DFT results

We ran PBEsol on r2SCAN geometries on substitutional C on the As sublattice at an anti-phase boundary on (110) in AlAs [F-43m] (after in-plane rigid-body translation from the ideal configuration, in the -1 charge state) (remark: not checked against measurements; the reference site may not be converged) and found that its ΔE_seg (site adjacent to the fault plane, nearest position, negative = segregation favored) is 0.316 eV and its ΔE_seg (most favorable site near the fault, negative = segregation favored) is -0.136 eV. When the pre-reaction complex of the gas-phase ligand exchange Al(CH3)2Cl + Al(C2H5)3 → Al(C2H5)(CH3)Cl + Al(C2H5)2(CH3) (2S+1 = 1) is calculated with r2SCAN-D4//ωB97X-D3(BJ) (remark: not checked against measurements), the enthalpy relative to the separated reactants at 298 K is -108.3 kJ mol⁻¹. When a surface Ta atom (bonded to H and 5 N; 0.5 Å below the adsorbate-free surface's top heavy atom) beside reacted HF (split into F (on Ta) and H (on Ta)) on clean c-TaN(100) with a distorted structure (θ = 0.65 nm⁻²) is calculated with r2SCAN ΔSCF on r2SCAN+rVV10 geometries (remark: its lab check passed, but had no case like this; the thin slab distorts; the surface is metastable, as it has a lower form; the slab is probably too thin, so it may be 0.4 eV off; other products may be lower), the E_B(Ta 4f7/2) − E_B(substrate Ta 4f7/2) is -0.24 eV, the initial-state contribution to the substrate-referenced tantalum 4f7/2 binding-energy shift is -0.38 eV and the ΔBE_final(Ta 4f7/2) vs. substrate peak is 0.14 eV. We ran LAK on r2SCAN geometries on an O atom (bonded to 2 Ga and 2 Zn; to 1 Ga and 2 Zn without the defect; 3.00 Å from the defect) at interstitial H (charge -1; as a hydroxyl; nearest metals Zn at 2.3 Å, Ga at 2.5 Å, Zn at 2.8 Å, Ga at 2.9 Å and Ga at 3.2 Å) in InGaZnO4 with an amorphous structure (remark: such values missed their lab check; a learned potential made the glass; it may ionize in a larger cell; metals trap two of the electrons, and in HSE06 such forms are almost never as stable as charge +1; includes a lasting rearrangement of the glass) and found that its ¹⁷O quadrupolar coupling constant C_Q is -1.95 MHz. When the gas-phase silylation RhCl3 + SiH4 → Rh(SiH3)Cl2 + HCl is calculated with PW6B95-D3(BJ) on a saddle from the learned potential OrbMol-v2 (remark: not checked against measurements; DFT didn't confirm this saddle; a ground state's spin is unsure), the transition-state energy without ZPE or thermal corrections vs. the free reactants (singlet route, step 1 of 2) is -65.2 kJ mol⁻¹ and the transition-state energy without ZPE or thermal corrections vs. the free reactants (singlet route, step 2 of 2) is -87.9 kJ mol⁻¹. When W(NtBu)2(NMe2)2 adsorbed on Si(111), with one H on each top Si atom (0.65 intact molecules per nm²) is calculated with r2SCAN+rVV10 (remark: not checked against measurements), the adsorption energy, negative when adsorption is favourable is -0.57 eV. When a C atom (bonded to 2 H and 2 C; one of 2 alike) of intact adsorbed (1,3-cyclohexadiene)(methylcyclopentadienyl)iridium on adsorbate-free Ir (111) facet (θ = 0.98 nm⁻²) is calculated with r2SCAN ΔSCF on r2SCAN+rVV10 geometries (remark: not checked against measurements; partly dissociated, with a bond stretched by over 18%), the initial-state part of the C 1s shift (relative to C bonded to 2 H and 2 C in gaseous Ir(MeCp)(chd), after adding the adsorbate-free surface's work function) is 2.66 eV. We ran HISS on O vacancy in amorphous In–Zn–O with a cation ratio In:Zn of 1:3 (sample mean) (remark: a learned potential made the glass; not checked against measurements) and found that its long-range migration barrier from the lowest-energy site, charge state +2 is 1.60 eV. We ran DFT-HSE06 on substitutional H on the S site (H_{S}) in zinc-blende CdS (remark: this method missed its lab check) and found that its most positive stable charge is 1 e and its lowest stable charge state is 0.00 e. When an adlayer of SiH on Ru(10-11) (0.93 nm² cell) is calculated with rev-vdW-DF2, the φ (coverage 15.1 nm⁻²) is 3.91 eV and the average Bader charge per adsorbate at a coverage of 15.1 nm⁻² is 0.50 e. When an ordered monolayer of the sulfonic acid C6H6O3S (R-SO3H → RSO3* + H*, R = phenyl, H* on a surface anion) on unfunctionalized Cu2O(111) (grafting density 4.84 molecules/nm², 3 per simulation cell) is calculated with rev-vdW-DF2 (remark: this kind of calculation missed its lab check; such changes were mostly too negative; a non-stoichiometric surface may be more stable; not every molecule is bonded to the surface; protons moved, so the layer isn't quite the equation's product; includes a rearrangement of the surface), the coating-induced vacuum level shift without band bending is -2.10 eV. When substitutional Mo on the Si site (Mo_{Si}) in zinc-blende SiC (best-case growth conditions for incorporation, μ_Mo = -0.3 eV and μ_Si = -0.57 eV with the elemental standard states as zero) is calculated with r2SCAN with HSE06 band edges (remark: the defect may not keep this charge in a larger cell; not checked against measurements), the formation energy (charge -1, Fermi level at VBM) is 6.53 eV. We ran r2SCAN+rVV10//rev-vdW-DF2 on Ti(NH)I2* dissociation into TiI2* and NH* on the N/Ti-terminated TiN(100) surface (remark: this method puts whole depositions too far uphill) and found that its ΔE_rxn (species adsorbed separately) is 2.07 eV. We ran optB88-vdW//rev-vdW-DF2 on the reaction Rh(acac)3(g) + 24 O3(g) → Rh(s) + 15 CO2(g) + 21/2 H2(g) + 24 O2(g) (acac: acetylacetonate) (remark: this method missed its lab check, putting depositions too far uphill) and found that its reaction energy without zero-point or thermal corrections is -78.02 eV, its reaction Gibbs energy at 200 °C with all gaseous species at partial pressures of 1 bar is -95.49 eV, its reaction Gibbs energy at 300 °C with all gaseous species at partial pressures of 1 bar is -98.79 eV and its reaction Gibbs energy at 400 °C with all gaseous species at partial pressures of 1 bar is -102.05 eV. We ran HSE06 on r2SCAN geometries on an O atom (bonded to 2 In and 2 Zn; 2.39 Å from the defect) at an O vacancy holding one H (charge -1; as H on metal; the missing O was bonded to 1 In and 3 Zn; nearest metals Ga at 1.5 Å, In at 1.8 Å, Zn at 2.5 Å, Zn at 2.6 Å and Zn at 3.3 Å) in amorphous mixed oxide of indium, gallium and zinc in the atomic proportions 1:1:4 (remark: such values missed their lab check; a learned potential made the glass; metals trap two of the electrons, and in HSE06 such forms are almost never as stable as charge +1) and found that its ¹⁷O quadrupolar coupling constant C_Q is -3.90 MHz. When HCOOH/β-Si3N4(0001) with 6.0 OH and 6.0 NH per nm² (0.67 intact molecules per nm²) is calculated with r2SCAN+rVV10 (remark: the surface is metastable, as it has a lower form), the deformation energy of the surface is 0.20 eV, the adsorbate preparation energy is 0.04 eV, the adsorbate-surface interaction energy E_int at the adsorbed geometry is -0.97 eV, the change in nonlocal dispersion energy on adsorption is -0.15 eV, the change in zero-point energy upon adsorption is 0.05 eV and the highest harmonic wavenumber of the adsorbate is 3233 cm⁻¹.